First-principles data

Al1 Cu3 Nb2 [No. 194], (10-10)-oriented surface, film 12.8 angstroms in thickness; hybrid DFT (HSE06) (remark: doubtful); vacuum work function 3.81 eV
Co2 Ni1 Pt1 [No. 123], neutral antisite Co on the Ni sublattice, 32-site supercell, all Δμ = 0 relative to the elemental phases; SevenNet-0 (machine-learned potential); defect formation energy 0.12 eV
Sb4 Te7 Y1 [No. 164], neutral Sb interstitial, calculated in a cell of 36 atoms; r²SCAN+D3(BJ); electronic density of states near the Fermi level (within about 0.4 eV) 0.177 states/eV per atom
B1 Cu1 S2 [No. 122], substitutional Mn on the Cu site, on 1 of 8 sublattice sites; DFT (r2SCAN); energy of substitution 0.71 eV